{"compound": "initially bare CoSi2(111), ending in a Si-Co-Si trilayer, after adsorbing 16.4 F per nm²", "system": "1.10 nm² cell", "method": "r2SCAN+rVV10", "remark": "a rebuilt layer, which a real surface needn't reach; from a provisional projection; r2SCAN+rVV10's magnetism here may be an artefact", "average F–Si ICOHP of added F bonded to 1 Si [eV]": -8.60, "mean fluorine–silicon bond order (ICOBI) for added fluorine bound to 1 Si": 0.66}
{"compound": "H-capped Si(100)-(2×1) dimer surface, one H per dimer atom, after F substitution of 6.8 H per square nanometre", "system": "lateral cell area of 1.18 nm²", "method": "r2SCAN+rVV10", "remark": "from a provisional projection", "average F–Si ICOHP of added F bonded to 1 Si [eV]": -8.17, "mean fluorine–silicon bond order (ICOBI) for added fluorine bound to 1 Si": 0.67}
{"compound": "F/NiSi(010) (coverage 14.2 atoms nm⁻², clean starting surface, Pnma cell with b shortest)", "system": "lateral cell area of 1.13 nm²", "method": "r2SCAN+rVV10", "remark": "a rebuilt layer, which a real surface needn't reach; from a provisional projection; the starting surface has a lower form", "average F–Si ICOHP of added F bonded to 1 Si [eV]": -8.39, "mean fluorine–silicon bond order (ICOBI) for added fluorine bound to 1 Si": 0.65}
{"compound": "Si0.5Ge0.5(100)(2×1) with one Cl per dimer atom, after Cl-to-F exchange of 4.9 Cl/nm²", "system": "lateral cell area of 1.23 nm²", "method": "r2SCAN+rVV10", "remark": "a rebuilt layer, which a real surface needn't reach; from a provisional projection; one random arrangement of the alloy", "average F–Si ICOHP of added F bonded to 1 Si [eV]": -8.55, "mean fluorine–silicon bond order (ICOBI) for added fluorine bound to 1 Si": 0.68}
{"compound": "hydroxylated low-quartz SiO2(0001) with 9.7 × 10^14 cm⁻² geminal silanols, after adsorbing 0.7 × 10^14 cm⁻² HF", "system": "lateral cell area of 1.44 nm²", "method": "r2SCAN+rVV10", "remark": "from a provisional projection", "average F–Si ICOHP of added F bonded to 1 Si [eV]": -8.98, "mean fluorine–silicon bond order (ICOBI) for added fluorine bound to 1 Si": 0.66}
{"compound": "reconstruction of the clean β-phase Si3N4 (0001) face, with 5.3 N removed per nm² and 3 F put in place of each", "system": "lateral cell area of 1.50 nm²", "method": "r2SCAN+rVV10", "remark": "a rebuilt layer, which a real surface needn't reach; from a provisional projection", "average F–Si ICOHP of added F bonded to 1 Si [eV]": -9.13, "mean fluorine–silicon bond order (ICOBI) for added fluorine bound to 1 Si": 0.68}
{"compound": "OH-passivated 4H-SiC(0001) (one ligand per surface Si) with 3.1 Si–OH sites per nm² converted to Si–F", "system": "lateral cell area of 0.98 nm²", "method": "r2SCAN+rVV10", "remark": "from a provisional projection; on the hexagonally stacked one of this polytype's two terraces; the starting surface has a lower form", "average F–Si ICOHP of added F bonded to 1 Si [eV]": -8.72, "mean fluorine–silicon bond order (ICOBI) for added fluorine bound to 1 Si": 0.66}